porous organosilicate glass (SiCOH) with a CH3:Si ratio of 2:3 (Si27C18O45H54 model), reaction Si-CH3 + H2 → Si-H + CH4 of one molecule with one Si-CH3 bond, at one 1.84 Å bond picked for a low transition state, with the attacked Si bonded to 3 O and 1 C, and the leaving C to 3 H and 1 Si at angles of 110°, 111° and 111° to the bond, at the transition state | r²SCAN+rVV10 (remark: the glass is a bond-switching model; other bonds change too) | imaginary wavenumber with the rest of the glass held still 1243 cm-1 | distance from the attacked Si to the leaving C 2.16 Å | distance from the attacked Si to the molecule's attacking H 1.72 Å | distance from the molecule's attacking H to the transferred H 1.14 Å | distance from the leaving C to the transferred H 1.35 Å
H-containing amorphous SiBCN (8 at.% H, simulated as Si28B24N54C8H10), reaction Si-C + NH3 → Si-NH2 + H-C of one molecule with one Si-C bond, at one 1.93 Å bond picked for a low transition state, with the attacked Si bonded to 3 N and 1 C, and the leaving C to 2 B and 2 Si at angles of 95°, 112° and 129° to the bond, at the transition state | r²SCAN+rVV10 (remark: the glass is a bond-switching model) | imaginary wavenumber with the rest of the glass held still 141 cm-1 | distance from the attacked Si to the leaving C 3.03 Å | distance from the attacked Si to the molecule's N 1.80 Å | distance from the molecule's N to the transferred H 1.11 Å | distance from the leaving C to the transferred H 1.69 Å
hydrogenated amorphous silicon carbonitride (SiCN:H) with 39% H (modelled as Si36N22C28H54), reaction Si-CH3 + H2 → Si-H + CH4 of one molecule with one Si-CH3 bond, at one 1.88 Å bond picked as typical, with the attacked Si bonded to 4 C, and the leaving C to 3 H and 1 Si at angles of 107°, 113° and 115° to the bond, at the transition state | r²SCAN+rVV10 (remark: the glass is a bond-switching model; other bonds change too) | imaginary wavenumber with the rest of the glass held still 1336 cm-1 | distance from the attacked Si to the leaving C 2.26 Å | distance from the attacked Si to the molecule's attacking H 1.73 Å | distance from the molecule's attacking H to the transferred H 1.06 Å | distance from the leaving C to the transferred H 1.40 Å
Si44N62H26 model of a-SiN:H with 20% hydrogen content, reaction Si-H + CH3OH → Si-OCH3 + H2 of one molecule with one Si-H bond, at one 1.47 Å bond picked as typical, with the attacked Si bonded to H at 1.47, N at 1.70, N at 1.73 and N at 1.78 Å, and the leaving H to 1 Si, at the transition state | r²SCAN+rVV10 (remark: the glass is a bond-switching model) | imaginary wavenumber with the rest of the glass held still 1219 cm-1 | distance from the attacked Si to the leaving H 1.71 Å | distance from the attacked Si to the molecule's O 1.82 Å | distance from the molecule's O to the transferred H 1.17 Å | distance from the leaving H to the transferred H 1.06 Å
hydrogenated amorphous silicon carbide (SiC:H) with 42% H (modelled as Si40C44H60), reaction Si-CH3 + H2 → Si-H + CH4 of one molecule with one Si-CH3 bond, at one 1.86 Å bond picked as typical, with the attacked Si bonded to 4 C, and the leaving C to 3 H and 1 Si at angles of 107°, 113° and 114° to the bond, at the transition state | r²SCAN+rVV10 (remark: the glass is a bond-switching model; other bonds change too) | imaginary wavenumber with the rest of the glass held still 1234 cm-1 | distance from the attacked Si to the leaving C 2.19 Å | distance from the attacked Si to the molecule's attacking H 1.71 Å | distance from the molecule's attacking H to the transferred H 1.00 Å | distance from the leaving C to the transferred H 1.40 Å
amorphous Si2N2O network, reaction Si-N + HBr → Si-Br + H-N of one molecule with one Si-N bond, at one 1.87 Å bond picked for a low product, with the attacked Si bonded to 1 O and 3 N, and the leaving N to 3 Si at angles of 89° and 153° to the bond, at the transition state | r²SCAN+rVV10 (remark: a learned potential made the glass) | imaginary wavenumber with the rest of the glass held still 961 cm-1 | distance from the attacked Si to the leaving N 2.07 Å | distance from the attacked Si to the molecule's Br 2.68 Å | distance from the molecule's Br to the transferred H 1.67 Å | distance from the leaving N to the transferred H 1.59 Å
amorphous Si40O70 cell representing SiOₓ at x = 1.75, reaction Si-O + NH3 → Si-NH2 + H-O of one molecule with one Si-O bond, at one 1.63 Å bond picked for a low transition state, with the attacked Si bonded to 4 O, and the leaving O to 2 Si at an angle of 137° to the bond, at the transition state | r²SCAN+rVV10 (remark: the glass is a bond-switching model) | imaginary wavenumber with the rest of the glass held still 724 cm-1 | distance from the attacked Si to the leaving O 2.29 Å | distance from the attacked Si to the molecule's N 1.80 Å | distance from the molecule's N to the transferred H 1.23 Å | distance from the leaving O to the transferred H 1.25 Å
hydrogenated amorphous silicon carbonitride (a-SiCN:H, 21 at.% H, Si46N32C26H28 cell), reaction Si-C + HF → Si-F + H-C of one molecule with one Si-C bond, at one 2.03 Å bond picked for a low transition state, with the attacked Si bonded to 2 N and 2 C, and the leaving C to 4 Si at angles of 112°, 121° and 131° to the bond, at the transition state | r²SCAN+rVV10 (remark: the glass is a bond-switching model) | imaginary wavenumber with the rest of the glass held still 598 cm-1 | distance from the attacked Si to the leaving C 2.23 Å | distance from the attacked Si to the molecule's F 2.21 Å | distance from the molecule's F to the transferred H 1.16 Å | distance from the leaving C to the transferred H 1.38 Å
amorphous GeS2 network, reaction S-S + HF → S-F + H-S of one molecule with one S-S bond, at one 2.05 Å bond picked as typical, with the attacked S bonded to 1 S and 1 Ge, and the leaving S to 2 S at an angle of 107° to the bond, at the transition state | r²SCAN+rVV10 (remark: a learned potential made the glass; other bonds change too; the highest of 2 saddles; a higher saddle may lie on the way) | imaginary wavenumber with the rest of the glass held still 921 cm-1 | distance from the attacked S to the leaving S 2.75 Å | distance from the attacked S to the molecule's F 1.73 Å | distance from the molecule's F to the transferred H 2.80 Å | distance from the leaving S to the transferred H 1.74 Å
amorphous Si44O66 cell representing SiOₓ at x = 1.5, reaction Si-O + HF → Si-F + H-O of one molecule with one Si-O bond, at one 1.63 Å bond picked as typical, with the attacked Si bonded to 3 O and 1 Si, and the leaving O to 2 Si at an angle of 137° to the bond, at the transition state | r²SCAN+rVV10 (remark: the glass is a bond-switching model) | imaginary wavenumber with the rest of the glass held still 85 cm-1 | distance from the attacked Si to the leaving O 1.82 Å | distance from the attacked Si to the molecule's F 1.93 Å | distance from the molecule's F to the transferred H 1.52 Å | distance from the leaving O to the transferred H 1.02 Å
Si32C16O48H32 supercell representing OSG (SiCOH) with one CH2 bridge per three oxygen bridges, reaction Si-O + NH3 → Si-NH2 + H-O of one molecule with one Si-O bond, at one 1.62 Å bond picked for a low transition state, with the attacked Si bonded to 4 O, and the leaving O to 2 Si at an angle of 135° to the bond, at the transition state | r²SCAN+rVV10 (remark: the glass is a bond-switching model) | imaginary wavenumber with the rest of the glass held still 302 cm-1 | distance from the attacked Si to the leaving O 2.33 Å | distance from the attacked Si to the molecule's N 1.80 Å | distance from the molecule's N to the transferred H 1.11 Å | distance from the leaving O to the transferred H 1.45 Å
borosilicate glass with four B to 15 Si (modelled as Si30B8O72), reaction B-O + HF → B-F + H-O of one molecule with one B-O bond, at one 1.37 Å bond picked for a low transition state, with the attacked B bonded to 3 O, and the leaving O to 1 B and 1 Si at an angle of 125° to the bond, at the transition state | r²SCAN+rVV10 (remark: the glass is a bond-switching model; the attacked bond doesn't fully break) | imaginary wavenumber with the rest of the glass held still 908 cm-1 | distance from the attacked B to the leaving O 1.52 Å | distance from the attacked B to the molecule's F 1.66 Å | distance from the molecule's F to the transferred H 1.15 Å | distance from the leaving O to the transferred H 1.23 Å
H-containing amorphous SiOCN (11 at.% H, simulated as Si40O40N18C10H14), reaction Si-O + H2 → Si-H + H-O of one molecule with one Si-O bond, at one 1.62 Å bond picked as typical, with the attacked Si bonded to 3 O and 1 N, and the leaving O to 2 Si at an angle of 120° to the bond, at the transition state | r²SCAN+rVV10 (remark: the glass is a bond-switching model; the attacked bond doesn't fully break) | imaginary wavenumber with the rest of the glass held still 918 cm-1 | distance from the attacked Si to the leaving O 1.77 Å | distance from the attacked Si to the molecule's attacking H 1.69 Å | distance from the molecule's attacking H to the transferred H 1.24 Å | distance from the leaving O to the transferred H 1.09 Å
amorphous SiO2 (OH/Si = 1/6, modeled as Si36O75H6), reaction Si-OH + NH3 → Si-NH2 + H2O of one molecule with one Si-OH bond, at one 1.61 Å bond picked as typical, with the attacked Si bonded to 4 O, and the leaving O to 1 H and 1 Si at an angle of 123° to the bond, at the transition state | r²SCAN+rVV10 (remark: the glass is a bond-switching model) | imaginary wavenumber with the rest of the glass held still 1064 cm-1 | distance from the attacked Si to the leaving O 1.95 Å | distance from the attacked Si to the molecule's N 1.80 Å | distance from the molecule's N to the transferred H 1.29 Å | distance from the leaving O to the transferred H 1.22 Å
Si-rich a-SiN:H with 13 at.% H (Si52N56H16 model), reaction Si-N + NH3 → Si-NH2 + H-N of one molecule with one Si-N bond, at one 1.71 Å bond picked as typical, with the attacked Si bonded to 1 H and 3 N, and the leaving N to 3 Si at angles of 115° and 118° to the bond, at the transition state | r²SCAN+rVV10 (remark: the glass is a bond-switching model; the attacked bond doesn't fully break) | imaginary wavenumber with the rest of the glass held still 988 cm-1 | distance from the attacked Si to the leaving N 1.87 Å | distance from the attacked Si to the molecule's N 1.89 Å | distance from the molecule's N to the transferred H 1.45 Å | distance from the leaving N to the transferred H 1.15 Å
a-Si:H with 10 at.% H (H12Si108 model), reaction Si-Si + H2 → Si-H + H-Si of one molecule with one Si-Si bond, at one 2.33 Å bond picked as typical, with the attacked Si bonded to 4 Si, and the leaving Si to 4 Si at angles of 89°, 111° and 134° to the bond, at the transition state | r²SCAN+rVV10 (remark: a learned potential made the glass; other bonds change too) | imaginary wavenumber with the rest of the glass held still 1242 cm-1 | distance from the attacked Si to the leaving Si 2.47 Å | distance from the attacked Si to the molecule's attacking H 1.68 Å | distance from the molecule's attacking H to the transferred H 1.21 Å | distance from the leaving Si to the transferred H 1.81 Å
amorphous Al2O3 network, reaction Al-O + NH3 → Al-NH2 + H-O of one molecule with one Al-O bond, at one 1.82 Å bond picked as typical, with the attacked Al bonded to 5 O, and the leaving O to 3 Al at angles of 118° and 132° to the bond, at the transition state | r²SCAN+rVV10 (remark: a learned potential made the glass; other bonds change too; the attacked bond doesn't fully break) | imaginary wavenumber with the rest of the glass held still 612 cm-1 | distance from the attacked Al to the leaving O 1.82 Å | distance from the attacked Al to the molecule's N 2.28 Å | distance from the molecule's N to the transferred H 1.33 Å | distance from the leaving O to the transferred H 1.14 Å
amorphous silicon oxyfluoride (SiOF) whose F atomic fraction is 7% (represented by Si36F8O68), reaction Si-O + H2 → Si-H + H-O of one molecule with one Si-O bond, at one 1.62 Å bond picked for a low transition state, with the attacked Si bonded to 1 F and 3 O, and the leaving O to 2 Si at an angle of 135° to the bond, at the transition state | r²SCAN+rVV10 (remark: the glass is a bond-switching model) | imaginary wavenumber with the rest of the glass held still 1100 cm-1 | distance from the attacked Si to the leaving O 1.92 Å | distance from the attacked Si to the molecule's attacking H 1.64 Å | distance from the molecule's attacking H to the transferred H 0.99 Å | distance from the leaving O to the transferred H 1.26 Å
amorphous Si4O5N2 network, reaction Si-O + NH3 → Si-NH2 + H-O of one molecule with one Si-O bond, at one 1.61 Å bond picked as typical, with the attacked Si bonded to 3 O and 1 N, and the leaving O to 2 Si at an angle of 149° to the bond, at the transition state | r²SCAN+rVV10 (remark: a learned potential made the glass) | imaginary wavenumber with the rest of the glass held still 423 cm-1 | distance from the attacked Si to the leaving O 2.03 Å | distance from the attacked Si to the molecule's N 1.83 Å | distance from the molecule's N to the transferred H 1.75 Å | distance from the leaving O to the transferred H 1.00 Å
amorphous Hf2Si2O5N2 network, reaction Si-O + HF → Si-F + H-O of one molecule with one Si-O bond, at one 1.68 Å bond picked as typical, with the attacked Si bonded to 2 O and 2 N, and the leaving O to 1 Si and 2 Hf at angles of 92° and 127° to the bond, at the transition state | r²SCAN+rVV10 (remark: a learned potential made the glass; other bonds change too; the highest of 2 saddles; the attacked bond doesn't fully break; a higher saddle may lie on the way) | imaginary wavenumber with the rest of the glass held still 496 cm-1 | distance from the attacked Si to the leaving O 1.77 Å | distance from the attacked Si to the molecule's F 2.14 Å | distance from the molecule's F to the transferred H 1.14 Å | distance from the leaving O to the transferred H 1.25 Å
silicon oxycarbide (amorphous, 9 at% C, 0 at% H, model formula Si42C10O64), reaction Si-O + HF → Si-F + H-O of one molecule with one Si-O bond, at one 1.6 Å bond picked as typical, with the attacked Si bonded to 3 O and 1 C, and the leaving O to 2 Si at an angle of 131° to the bond, at the transition state | r²SCAN+rVV10 (remark: the glass is a bond-switching model; the attacked bond doesn't fully break; a higher saddle may lie on the way) | imaginary wavenumber with the rest of the glass held still 238 cm-1 | distance from the attacked Si to the leaving O 1.74 Å | distance from the attacked Si to the molecule's F 2.04 Å | distance from the molecule's F to the transferred H 1.48 Å | distance from the leaving O to the transferred H 1.03 Å
amorphous ZrSiO4 network, reaction Si-O + H2O → Si-OH + H-O of one molecule with one Si-O bond, at one 1.58 Å bond picked as typical, with the attacked Si bonded to 4 O, and the leaving O to 1 Si and 1 Zr at an angle of 140° to the bond, at the transition state | r²SCAN+rVV10 (remark: a learned potential made the glass; other bonds change too; the attacked bond doesn't fully break) | imaginary wavenumber with the rest of the glass held still 887 cm-1 | distance from the attacked Si to the leaving O 1.72 Å | distance from the attacked Si to the molecule's O 1.76 Å | distance from the molecule's O to the transferred H 1.31 Å | distance from the leaving O to the transferred H 1.14 Å
amorphous carbon hydrogenated to 36 at.% H (model composition C96H54), reaction C=C + HF → C(F)-CH of one molecule with one C=C bond, at one 1.35 Å bond picked as typical, with the attacked C bonded to 3 C, and the double bond's other C to 1 H and 2 C at angles of 120° and 124° to the bond, at the transition state | r²SCAN+rVV10 (remark: the glass is a bond-switching model) | imaginary wavenumber with the rest of the glass held still 695 cm-1 | distance from the attacked C to the double bond's other C 1.44 Å | distance from the attacked C to the molecule's F 2.33 Å | distance from the molecule's F to the transferred H 1.54 Å | distance from the double bond's other C to the transferred H 1.17 Å
borophosphosilicate glass with three B and two P to 14 Si (modelled as Si28B6P4O75), reaction P-O + H2 → P-H + H-O of one molecule with one P-O bond, at one 1.58 Å bond picked for a low transition state, with the attacked P bonded to 4 O, and the leaving O to 1 P and 1 Si at an angle of 122° to the bond, at the transition state | r²SCAN+rVV10 (remark: the glass is a bond-switching model; the highest of 3 saddles; the H passes by way of another atom; a higher saddle may lie on the way) | imaginary wavenumber with the rest of the glass held still 78 cm-1 | distance from the attacked P to the leaving O 1.57 Å | distance from the attacked P to the molecule's attacking H 2.77 Å | distance from the molecule's attacking H to the transferred H 0.89 Å | distance from the leaving O to the transferred H 3.33 Å